DFT results

Calculations on rhombohedral Pd1 Rh2 Ru1 (R-3m, rhombohedral) with r²SCAN+SOC yield a volume per atom of 14.0 Å3/atom.
With MS-PBEl, we obtain for V substituting for Mo in MoNi5 (F-43m) (25% V) a near-Fermi-level density of states (DOS, window half-width ≈ 0.4 eV) of 0.951 states/eV per atom.
With N12, we obtain for a (10-11) film of HfB2 (about 15 Å thick, with V for the outermost Hf) a near-Fermi-level density of states (DOS, window half-width ≈ 0.2 eV) of 0.222 states/eV per atom.
With rMS-RPBEl, we obtain for the cubic Cr1 Fe1 Si1 V1(110) surface (F-43m, cubic) (film thickness 8.0 Å) (remark: doubtful) a magnetic moment of 0.50 Bohr magnetons per atom.
With HISS+SOC, we obtain for the orthorhombic Mg2 S1 Se2 Zn1(100) surface (Cmc21, orthorhombic) (film thickness 12.3 Å) a calculated band gap of 4.01 eV.
Calculations on the neutral antimony self-interstitial in trigonal Al2 As5 In4 Sb1 (P3m1, trigonal) (supercell of 36 atoms) with DFT-HSE06 yield a calculated highest occupied to lowest unoccupied eigenvalue gap of 0.000 eV.
With PBEsol+DMFT, we obtain for hexagonal Fe1 Pt5 (P-62m, hexagonal) a largest lasting magnetic moment of any d shell in the paramagnetic regime of 2.975 Bohr magnetons and a largest unscreened (instantaneous) d-shell local moment of 3.103 Bohr magnetons.
With DFT-r2SCAN, we obtain for the neutral boron vacancy (site 2 of 3) in orthorhombic B4 Ru1 U1 (Cmmm, orthorhombic) (relative to the pure elements, supercell of 24 atoms) (remark: doubtful) a formation energy of 1.48 eV.